Computed values

BiIrSb in P2₁/c
functional: HSE
theoretical E_g: 0.26 eV